Calculated properties

DFT-PBEsol run on MgCoB (space group P4/nmm, No. 129) finished: softest optical mode frequency at q = 0 (negative if unstable) = 203.8 1/cm, phonon contribution to the basal-plane electrical resistivity at room temperature = 10.31 uOhm cm, phonon-limited electrical resistivity ρc at room temperature = 26.58 uOhm cm, e-ph coupling constant = 0.198, mean free path of electrons at room temperature = 15.56 nm
HSE03 run on RbClF (space group I4/mmm) finished: theoretical energy gap = 4.47 eV
vdW-DF-C09 run on Na2CaGeCl6 (space group R3) finished: theoretical Eg (direct) = 3.998 eV
MACE-MPA-0 (machine-learned potential) run on MgTlO6I (space group P312) finished: elastic modulus C44 = 33.41 GPa, Poisson's ratio νH in the Hill approximation = 0.314, polycrystalline longitudinal sound velocity = 5.049 km s⁻¹, shear sound speed (polycrystalline) = 2.630 km s⁻¹, elastic Debye temperature θD = 375.0 K
hybrid DFT (HSE06) run on LaNi3Cu2 (space group P6/mmm, No. 191) finished: theoretical energy gap = 0.00 eV; vs lab value: band gap = 0 eV (Haucke compound, a metal, no gap)
hybrid DFT (HSE06) run on BaCu4P2 (space group R-3m, No. 166) finished: theoretical energy gap = 0.00 eV
r2SCAN+D3(BJ)-ATM run on Cs2PoI6 (space group I4/m), +3% biaxial strain in the (001) plane finished: mean clamped-ion dielectric constant = 4.346, n∞ (orientational average) = 2.085, birefringence (ne − no) = 0.014
DFT-PBEsol run on Hf2NbCN2 (space group Imm2, No. 44) finished: DOS within ~0.2 eV of EF = 0.316 states/eV per atom, arithmetic mean of the Voigt and Reuss shear moduli = 180.2 GPa, Young's modulus E in the Hill approximation = 445.4 GPa, isotropically averaged Drude plasma energy = 6.702 eV, product of resistivity and electron mean free path, averaged over directions = 8.877 10⁻¹⁶ Ω m², Poisson's ratio νH in the Hill approximation = 0.236